- Al3MoSc2 (R-3m), neutral antisite Mo on the Sc sublattice (MoSc), calculated in a cell of 24 atoms: HSE06 electronic DOS in a window of about ±0.4 eV centered on the Fermi energy 0.523 states/eV per atom
- Ta2NbWS8 (P3m1): GAM electronic DOS in a window of about ±0.4 eV centered on the Fermi energy 0.503 states/eV per atom
- AgRhBa2N (P4/mmm), Ag-site Au (AuAg), site fraction 1/6: PBEsol electronic DOS in a window of about ±0.4 eV centered on the Fermi energy 0.395 states/eV per atom
- BiNiTe (Pmn2_1), Ni-site Cu (CuNi), site fraction 1/8: optB86b-vdW electronic DOS in a window of about ±0.4 eV centered on the Fermi energy 0.511 states/eV per atom
- Al4Zr2C5 (R-3m): SG4 electronic DOS in a window of about ±0.4 eV centered on the Fermi energy 0.174 states/eV per atom
- InCu4Ca (F-43m): OFR2 electronic DOS in a window of about ±0.4 eV centered on the Fermi energy 0.433 states/eV per atom
- MoTiW2Si4 (Pmm2), neutral Si vacancy defect (VSi) (next to 4 Mo, 6 Si and 2 W), calculated in a cell of 32 atoms: r2SCAN electronic DOS in a window of about ±0.4 eV centered on the Fermi energy 0.505 states/eV per atom
- PtRhFeMg (F-43m), neutral Mg vacancy defect (VMg), calculated in a cell of 32 atoms: r2SCAN electronic DOS in a window of about ±0.4 eV centered on the Fermi energy 0.609 states/eV per atom, spin polarisation of the electronic states near the Fermi level -58.94 %, M_tot per cell 36.51 μ_B, maximum local spin moment 3.575 μ_B
- BaPtAl2 (Cmcm): MS-B86bl electronic DOS in a window of about ±0.4 eV centered on the Fermi energy 0.522 states/eV per atom
- AgPt8Pd2 (C2/m): r2SCAN electronic DOS in a window of about ±0.4 eV centered on the Fermi energy 1.289 states/eV per atom
- Cu3Pt3Ti2 (R32), Pt-site Pd (PdPt), site fraction 1/12: r2SCAN+SOC electronic DOS in a window of about ±0.4 eV centered on the Fermi energy 0.392 states/eV per atom
- AlCoGe (P4/nmm): LAK electronic DOS in a window of about ±0.4 eV centered on the Fermi energy 0.615 states/eV per atom